A Zn atom (bonded to 4 O; 2.82 Å from the defect) at an O vacancy (charge +2; the missing O was bonded to 1 In, 1 Ga and 1 Zn; nearest metals In at 2.6 Å, Zn at 2.7 Å, Zn at 2.8 Å, Ga at 2.9 Å and In at 3.1 Å) in amorphous InGaZnO4 (cooled at 270 K/ps) was studied in r²SCAN (remark: such values missed their lab check; a learned potential made the glass; includes a lasting rearrangement of the glass), where its ⁶⁷Zn NQCC (C_Q) equals 27.9 MHz and its electric field gradient asymmetry parameter equals 0.17.